Simulation summary

Task: estimate the scalar-relativistic r2SCAN result for an isolated pair of neutral Ar and Br atoms (lowest electronic state found, spin-unrestricted).
Answer: expectation value of S² at a separation of 1.1 Å 0.75, expectation value of S² at a separation of 1.2 Å 0.75, expectation value of S² at a separation of 1.3 Å 0.75, expectation value of S² at a separation of 1.4 Å 0.75, expectation value of S² at a separation of 1.5 Å 0.75 and expectation value of S² at a separation of 1.6 Å 0.75

Task: estimate the scalar-relativistic r2SCAN result for a neutral Al atom interacting with a neutral Co atom in vacuum (lowest-energy spin-unrestricted solution found).
Answer: expectation value of S² at a separation of 0.45 Å 0.00, expectation value of S² at a separation of 0.5 Å 0.00, expectation value of S² at a separation of 0.6 Å 2.01, expectation value of S² at a separation of 0.7 Å 2.01, expectation value of S² at a separation of 0.8 Å 2.00 and expectation value of S² at a separation of 0.9 Å 2.01

Q: What does scalar-relativistic r2SCAN give for a neutral Ag atom interacting with a neutral Au atom in vacuum (lowest-energy spin-unrestricted solution found)?
A: The expectation value of S² at a separation of 0.4 Å is 2.01, the expectation value of S² at a separation of 0.45 Å is 2.04, the expectation value of S² at a separation of 0.5 Å is 2.01, the expectation value of S² at a separation of 0.6 Å is 0.00, the expectation value of S² at a separation of 0.7 Å is 0.00 and the expectation value of S² at a separation of 0.8 Å is 0.00.

Task: estimate the scalar-relativistic r2SCAN result for an isolated pair of neutral Ar and Pd atoms (lowest electronic state found, spin-unrestricted).
Answer: expectation value of S² at a separation of 0.25 Å 2.01, expectation value of S² at a separation of 0.3 Å 2.01, expectation value of S² at a separation of 0.35 Å 2.15, expectation value of S² at a separation of 0.4 Å 0.00, expectation value of S² at a separation of 0.45 Å 0.00 and expectation value of S² at a separation of 0.5 Å 0.00

Q: What does scalar-relativistic r2SCAN give for a neutral Y atom interacting with a neutral Pd atom in vacuum (lowest-energy spin-unrestricted solution found)?
A: The expectation value of S² at a separation of 0.3 Å is 3.75, the expectation value of S² at a separation of 0.35 Å is 0.75, the expectation value of S² at a separation of 0.4 Å is 1.29, the expectation value of S² at a separation of 0.45 Å is 3.80, the expectation value of S² at a separation of 0.5 Å is 0.76 and the expectation value of S² at a separation of 0.6 Å is 3.76.

Task: estimate the scalar-relativistic r2SCAN result for a neutral B atom interacting with a neutral Y atom in vacuum (lowest-energy spin-unrestricted solution found).
Answer: expectation value of S² at a separation of 0.9 Å 0.00, expectation value of S² at a separation of 1 Å 0.00, expectation value of S² at a separation of 1.1 Å 0.00, expectation value of S² at a separation of 1.2 Å 0.00, expectation value of S² at a separation of 1.3 Å 0.00 and expectation value of S² at a separation of 1.4 Å 0.00

Task: estimate the scalar-relativistic r2SCAN result for an isolated pair of neutral B and Cu atoms (lowest electronic state found, spin-unrestricted).
Answer: expectation value of S² at a separation of 1.4 Å 2.02, expectation value of S² at a separation of 1.5 Å 0.00 and expectation value of S² at a separation of 1.6 Å 0.00

Task: estimate the scalar-relativistic r2SCAN result for a neutral Cs atom interacting with a neutral Pb atom in vacuum (lowest-energy spin-unrestricted solution found).
Answer: expectation value of S² at a separation of 2.6 Å 3.76, expectation value of S² at a separation of 2.8 Å 3.76 and expectation value of S² at a separation of 3 Å 3.76

Q: What does scalar-relativistic r2SCAN give for a neutral He atom interacting with a neutral Cr atom in vacuum (lowest-energy spin-unrestricted solution found)?
A: The expectation value of S² at a separation of 1.2 Å is 6.30, the expectation value of S² at a separation of 1.3 Å is 12, the expectation value of S² at a separation of 1.4 Å is 12, the expectation value of S² at a separation of 1.5 Å is 12, the expectation value of S² at a separation of 1.6 Å is 12 and the expectation value of S² at a separation of 1.8 Å is 12.

Task: estimate the scalar-relativistic r2SCAN result for a neutral Si atom interacting with a neutral Kr atom in vacuum (lowest-energy spin-unrestricted solution found).
Answer: expectation value of S² at a separation of 0.5 Å 6.01, expectation value of S² at a separation of 0.6 Å 6.00, expectation value of S² at a separation of 0.7 Å 1.00, expectation value of S² at a separation of 0.8 Å 2.06, expectation value of S² at a separation of 0.9 Å 2.01 and expectation value of S² at a separation of 1 Å 2.01

Q: What does scalar-relativistic r2SCAN give for an isolated pair of neutral Al and La atoms (lowest electronic state found, spin-unrestricted)?
A: The expectation value of S² at a separation of 1.2 Å is 6.07, the expectation value of S² at a separation of 1.3 Å is 0.00, the expectation value of S² at a separation of 1.4 Å is 0.00, the expectation value of S² at a separation of 1.5 Å is 0.00, the expectation value of S² at a separation of 1.6 Å is 0.00 and the expectation value of S² at a separation of 1.8 Å is 0.00.

Q: What does scalar-relativistic r2SCAN give for a neutral Rb atom interacting with a neutral Ag atom in vacuum (lowest-energy spin-unrestricted solution found)?
A: The expectation value of S² at a separation of 0.3 Å is 2.00, the expectation value of S² at a separation of 0.35 Å is 0.28, the expectation value of S² at a separation of 0.4 Å is 2.00, the expectation value of S² at a separation of 0.45 Å is 6.00, the expectation value of S² at a separation of 0.5 Å is 2.02 and the expectation value of S² at a separation of 0.6 Å is 2.01.

Task: estimate the scalar-relativistic r2SCAN result for an isolated pair of neutral Ne and Ta atoms (lowest electronic state found, spin-unrestricted).
Answer: expectation value of S² at a separation of 1.2 Å 0.76, expectation value of S² at a separation of 1.3 Å 3.79, expectation value of S² at a separation of 1.4 Å 3.79, expectation value of S² at a separation of 1.5 Å 3.79, expectation value of S² at a separation of 1.6 Å 3.81 and expectation value of S² at a separation of 1.8 Å 3.78

Task: estimate the scalar-relativistic r2SCAN result for an isolated pair of neutral Cl and Ru atoms (lowest electronic state found, spin-unrestricted).
Answer: expectation value of S² at a separation of 0.25 Å 3.79, expectation value of S² at a separation of 0.3 Å 4.34, expectation value of S² at a separation of 0.35 Å 1.03, expectation value of S² at a separation of 0.4 Å 0.78, expectation value of S² at a separation of 0.45 Å 0.77 and expectation value of S² at a separation of 0.5 Å 0.76

Task: estimate the scalar-relativistic r2SCAN result for an isolated pair of neutral Ru atoms (lowest electronic state found, spin-unrestricted).
Answer: expectation value of S² at a separation of 0.3 Å 0.00, expectation value of S² at a separation of 0.35 Å 6.00, expectation value of S² at a separation of 0.4 Å 0.00, expectation value of S² at a separation of 0.45 Å 2.33, expectation value of S² at a separation of 0.5 Å 6.02 and expectation value of S² at a separation of 0.6 Å 12

Q: What does scalar-relativistic r2SCAN give for a neutral Ti atom interacting with a neutral Cd atom in vacuum (lowest-energy spin-unrestricted solution found)?
A: The expectation value of S² at a separation of 0.3 Å is 0.00, the expectation value of S² at a separation of 0.35 Å is 0.00, the expectation value of S² at a separation of 0.4 Å is 2.00, the expectation value of S² at a separation of 0.45 Å is 2.02, the expectation value of S² at a separation of 0.5 Å is 2.01 and the expectation value of S² at a separation of 0.6 Å is 6.02.

Task: estimate the scalar-relativistic r2SCAN result for a neutral Sb atom interacting with a neutral Ir atom in vacuum (lowest-energy spin-unrestricted solution found).
Answer: expectation value of S² at a separation of 1.5 Å 0.00, expectation value of S² at a separation of 1.6 Å 0.00, expectation value of S² at a separation of 1.8 Å 0.00, expectation value of S² at a separation of 2 Å 0.00 and expectation value of S² at a separation of 2.2 Å 0.00

Task: estimate the scalar-relativistic r2SCAN result for a neutral Fe atom interacting with a neutral Pb atom in vacuum (lowest-energy spin-unrestricted solution found).
Answer: expectation value of S² at a separation of 0.8 Å 2.01, expectation value of S² at a separation of 0.9 Å 2.02, expectation value of S² at a separation of 1 Å 2.02, expectation value of S² at a separation of 1.1 Å 6.01, expectation value of S² at a separation of 1.2 Å 2.61 and expectation value of S² at a separation of 1.3 Å 0.61

Task: estimate the scalar-relativistic r2SCAN result for a neutral He atom interacting with a neutral Mn atom in vacuum (lowest-energy spin-unrestricted solution found).
Answer: expectation value of S² at a separation of 0.05 Å 3.75, expectation value of S² at a separation of 0.07 Å 3.75, expectation value of S² at a separation of 0.1 Å 3.75, expectation value of S² at a separation of 0.125 Å 3.75, expectation value of S² at a separation of 0.15 Å 3.75 and expectation value of S² at a separation of 0.2 Å 3.75

Task: estimate the scalar-relativistic r2SCAN result for a neutral Zn atom interacting with a neutral I atom in vacuum (lowest-energy spin-unrestricted solution found).
Answer: expectation value of S² at a separation of 0.7 Å 0.76, expectation value of S² at a separation of 0.8 Å 0.75, expectation value of S² at a separation of 0.9 Å 0.75, expectation value of S² at a separation of 1 Å 0.75, expectation value of S² at a separation of 1.1 Å 0.75 and expectation value of S² at a separation of 1.2 Å 0.75

Q: What does scalar-relativistic r2SCAN give for a neutral H atom interacting with a neutral C atom in vacuum (lowest-energy spin-unrestricted solution found)?
A: The expectation value of S² at a separation of 0.6 Å is 3.75, the expectation value of S² at a separation of 0.7 Å is 3.75, the expectation value of S² at a separation of 0.8 Å is 3.75 and the expectation value of S² at a separation of 0.9 Å is 0.76.

Q: What does scalar-relativistic r2SCAN give for an isolated pair of neutral Cu and Ru atoms (lowest electronic state found, spin-unrestricted)?
A: The expectation value of S² at a separation of 0.7 Å is 0.76, the expectation value of S² at a separation of 0.8 Å is 0.76, the expectation value of S² at a separation of 0.9 Å is 0.77, the expectation value of S² at a separation of 1 Å is 0.78, the expectation value of S² at a separation of 1.1 Å is 0.77 and the expectation value of S² at a separation of 1.2 Å is 0.76.

Q: What does scalar-relativistic r2SCAN give for a neutral Sc atom interacting with a neutral Ga atom in vacuum (lowest-energy spin-unrestricted solution found)?
A: The expectation value of S² at a separation of 1.8 Å is 2.02, the expectation value of S² at a separation of 2 Å is 6.00, the expectation value of S² at a separation of 2.2 Å is 6.00 and the expectation value of S² at a separation of 2.4 Å is 2.55.

Q: What does scalar-relativistic r2SCAN give for an isolated pair of neutral Be and Tl atoms (lowest electronic state found, spin-unrestricted)?
A: The expectation value of S² at a separation of 0.45 Å is 0.76, the expectation value of S² at a separation of 0.5 Å is 0.76, the expectation value of S² at a separation of 0.6 Å is 0.76, the expectation value of S² at a separation of 0.7 Å is 3.76, the expectation value of S² at a separation of 0.8 Å is 3.76 and the expectation value of S² at a separation of 0.9 Å is 3.76.